| Crystal | Symmetry | Case | Theory | Remark | Result |
|---|---|---|---|---|---|
| reaction Mo((CH3)3CN)2Cl2* → Mo((CH3)3CN)2Cl* + Cl* on Mo(110) precovered with 3.4 C2H5 per nm² | - | cell cross-section 1.75 nm^2 | harmonic transition-state theory on r2SCAN+rVV10//rev-vdW-DF2 | the same calculation in rev-vdW-DF2 missed its lab check on clean surfaces' barriers; it may split as it lands; the saddle has no imaginary mode on a rigid slab; may be too fast, as any rise to the separated fragments isn't counted | log10 of the rate constant of the forward reaction in s⁻¹ at 200 °C 11.6; log10 of the rate constant of the forward reaction in s⁻¹ at 300 °C 11.7; log10 of the rate constant of the forward reaction in s⁻¹ at 400 °C 11.8 |
| clean InN(000-1)-2×2 with In adatoms | - | reaction AlCl3(g) → AlCl2* + Cl* (dissociative adsorption; AlCl2 goes to the N rest atom and Cl to the In adatom) at an adatom and the nearest rest atom (bare In and bare N), 1.30 nm² cell | rev-vdW-DF2//r2SCAN+rVV10 | r2SCAN+rVV10 missed its lab check on barriers; the saddle may be that of another motion | Ea from the adsorbed state 0.70 eV; ETS relative to separated reactants -3.12 eV; reverse barrier 0.65 eV |
| amorphous In-Zn mixed oxide with a molar In-to-Zn ratio of 1:2 | - | O atom (bonded to 2 In and 2 Zn; 3.83 Å from the defect) at an O vacancy with one H 2.4 Å away (charge -1; as H on metal; the missing O was bonded to 2 In and 2 Zn; the metals nearest to the vacant site are In at 1.8 Å, Zn at 2.2 Å, In at 2.4 Å, Zn at 2.4 Å and Zn at 3.5 Å) | LAK on r2SCAN geometries | such values missed their lab check; a learned potential made the glass; it may ionize in a larger cell; metals trap two of the electrons, and in HSE06 such forms are almost never as stable as charge +1 | ¹⁷O quadrupole coupling constant (C_Q) 1.43 MHz |
| reaction Ti(NH3)CpCl* → Ti(HCl)(NH2)(Cp)* on N/Ti-terminated TiN(100) | - | - | RPBE//rev-vdW-DF2 | the path's real top is probably higher; probably too high; only an estimate, as no saddle converged; the top lies below the separated reactants or products | forward activation barrier from the adsorbed reactant 1.90 eV |
| a-Y2Si2O7 | - | one N2 molecule | PBE0-D3(BJ) on r2SCAN+rVV10 geometries | not checked against measurements; a learned potential made the glass | energy of solution at the energetically preferred site (w.r.t. the free gas, negative means bound, median of 5 model cells) 0.39 eV |
| h-BN | P63/mmc | N on B's site next to interstitial H, at the measured lattice, charge 0, spin 1/2, about Cs symmetry, nucleus: N with 1 H at 1.00 Å and 2 B at 1.42 Å, 2.41 Å from the atom with the most spin | DD-PBE0 on HSE06 geometries | - | ¹⁴N isotropic hyperfine coupling constant 1.72 MHz; nitrogen-14 anisotropic hyperfine parameter (A∥ − a)/2 1.62 MHz; site spin magnetisation (Voronoi-cell integration) 0.021 electrons |
| amorphous Ga2O3 | - | O atom (neighbours Ga at 1.84 Å (which has 4 O), Ga at 1.91 Å (4 O), Ga at 2.01 Å (3 O); 2.95 Å from the defect) at an O vacancy (charge 0; the missing O was bonded to 3 Ga; nearest metals Ga at 1.4 Å, Ga at 1.5 Å, Ga at 2.3 Å, Ga at 3.3 Å and Ga at 3.3 Å), broadened by 1 eV, energy scale aligned to the experimental peak of ZnO | r2SCAN with a full core hole | such values missed their lab check; a learned potential made the glass | rising-edge energy at 0.25 Mb in the O K-edge absorption spectrum 532.48 eV; center of gravity of the O K-edge absorption from 528 to 548 eV 538.40 eV; O K-edge XAS peak position (1st of 3 peaks) 535.6 eV; E_peak (O K-edge XAS, 2nd of 3 peaks) 538.4 eV; O K-edge XANES peak position (peak 3 of 3) 540.4 eV |
| (0001)-oriented wurtzite AlN between short-circuited oxygen-terminated RuO2(101) electrodes | - | 8 cation planes thick, rutile RuO2 strained to fit the film, single domain, polarized from bottom to top, with one N vacancy in the outermost layer at the top interface, one per 50 Å², neutral cell, planes counted from the interface that the polarization points away from | r2SCAN+rVV10 | not checked against measurements; an electrode reconstructed | mean cation Bader charge q_Bader in cation plane 7 2.27 e; mean cation Bader charge q_Bader in cation plane 8 2.22 e |